Computed values

SrGe2Br6 [C2/m] was studied in r2SCAN+rVV10, where its energy of formation equals -1.34 eV per atom. A neutral H vacancy in CsHF [C2/m] (24-atom cell, from the pure elements) was studied in GGA-PBEsol, where its defect formation energy equals 1.96 eV. Pd5Au2Te (palladium gold telluride) [I4/mmm] was studied in PET-OMAD-S (machine-learned potential), where its lowest optical phonon at the zone centre (negative if imaginary) equals 73.37 cm⁻¹. A sheet of WMoSSe3 [P21/m] (1 layer) was studied in TM (remark: doubtful), where its ionization potential equals 5.54 eV.